First-principles data

crystal, symmetry, system, lab value, theory, result
LuCuI₄, "P3̄, trigonal", -, -, hybrid DFT (HSE06), calculated band gap 2.9 eV
BaLuGaSe₄, "Pnma, orthorhombic", -, -, r²SCAN+rVV10, magnetic moment 0.0 μ_B/atom
Na₅Fe₄(AsO₄)₅(SeO₄), "I4̄c2, tetragonal", V_{O}× defect, -, r²SCAN+rVV10, net magnetic moment of the vacancy supercell relative to the pristine supercell 0.00 μB
UPtGe, "R3m, rhombohedral", -, -, hybrid DFT (HSE06), calculated E_g^dir 0.86 eV
LaAg₂AlS₄, "I222, orthorhombic", -, -, r²SCAN+rVV10, calculated density 4.98 g/cm3; ΔE vs. competing phases 55 meV/atom; cohesive energy per atom 4.55 eV/atom
LiGaGe₃P₄, "P2₁/m, monoclinic", -, -, DFT (r2SCAN), calculated density 3.60 g/cm3; ΔE vs. competing phases 64 meV/atom; cohesive energy per atom 3.51 eV/atom
Pt3AuSb8, R-3, -, -, r²SCAN+rVV10, calculated density 10.46 g/cm3; ΔE vs. competing phases 10 meV/atom; cohesive energy per atom 4.11 eV/atom; DOS(E_F) 0.30 per eV per atom
Sr₃Lu₂Si₃O₁₂, "Ia3̄d, cubic", -, -, DFT (r2SCAN), calculated density 5.69 g/cm3; ΔE vs. competing phases 0 meV/atom; cohesive energy per atom 6.53 eV/atom
TaNb₁₁Si₁₁B, "Cm, monoclinic", (110) surface, -, DFT (r2SCAN), surface formation energy 1.6 J/m2
K2Ba5Nb8O26, C2/m, -, -, DFT (r2SCAN), B_0 51 GPa
RbLiO, Pnma, (001) surface, -, DFT (r2SCAN), semilocal ionisation potential IP = E_vac − E_V 1.95 eV; electron affinity (semilocal DFT) -1.01 eV
InSe, "R3̄m, rhombohedral", -, "InSe (phase not stated): formation enthalpy = -28.2 kcal/mol (298 K, combustion calorimetry)", DFT (r2SCAN), ΔH_f -0.7 eV/atom